WC run on In4Ga3PAs6 (space group P1), neutral Ga vacancy (V_Ga) (site 3 of 3), 28-atom host supercell, chemical potentials taken from the elemental phases (remark: doubtful: it includes the strain energy of another functional's geometry) finished: defect formation energy = 3.2 eV